{"formula": "trigonal In3NPAs", "sg": "P3m1", "case": "at 2 GPa", "xc": "r2SCAN", "relative volume variation [%]": -2.529}
{"formula": "tetragonal AuIn3As2Te2", "sg": "P-4m2", "xc": "HISS", "calculated Eg (direct) [eV]": 0.231}
{"formula": "chalcopyrite CuGaTe2", "sg": "I-42d", "case": "+0.75% uniaxial strain along [001]", "xc": "HSE06", "avg. transverse strain εT [%]": -0.263}
{"formula": "Na2ZnSnCl6", "sg": "R3", "xc": "PBEsol", "conduction-band effective mass [mₑ]": 0.67}
{"formula": "Ta2Nb7", "sg": "C2/m", "case": "+2% biaxial strain in the (100) plane", "xc": "r2SCAN", "length of lattice vector a [Å]": 13.25, "b lattice parameter [Å]": 4.762, "c [Å]": 5.598, "D_calc [g/cm^3]": 10.28, "avg. NN distance rNN [Å]": 2.756, "smallest first-neighbour distance of niobium [Å]": 2.733}
{"formula": "rhombohedral ordered PbSnSe0.5Te1.5", "sg": "R-3m", "xc": "MACE-MPA-0 (machine-learned potential)", "compression modulus [GPa]": 38}
{"formula": "tetragonal CdInAlTe4", "sg": "I-4", "xc": "SCAN", "conduction-band effective mass [mₑ]": 0.15}
{"formula": "trigonal ordered Ba0.5Ca0.5AgAs", "sg": "P-3m1", "case": "-1% biaxial strain in the (11-20) plane", "xc": "r2SCAN+SOC", "energy relative to the unstrained structure [meV atom⁻¹]": 1.692, "average in-plane stress (tensile positive) [GPa]": -1.111}
{"formula": "tetragonal Rh2ZnGa", "sg": "P4/mmm", "xc": "BEEF-vdW", "remark": "without LO-TO splitting", "highest phonon wavenumber at q = 0 (without LO–TO splitting) [cm⁻¹]": 223}
{"formula": "1T-HfS2", "sg": "P-3m1", "case": "+1.2% uniaxial strain along [1-100]", "xc": "rev-vdW-DF2", "energy relative to the unstrained structure [meV atom⁻¹]": 1.249, "uniaxial stress σ (positive in tension) [GPa]": 1.619}
{"formula": "Na2HgBr4", "sg": "Cmmm", "xc": "r2SCAN", "remark": "doubtful", "harmonic average of the effective mass of holes over crystal directions [mₑ]": 1.659}
{"formula": "orthorhombic ordered Rb0.6Li0.4I", "sg": "Immm", "xc": "r2SCAN", "lowest ω_opt(Γ) (< 0 if imaginary) [cm⁻¹]": -68.89, "average ε∞": 3.088, "isotropically averaged refractive index n(λ → ∞)": 1.757}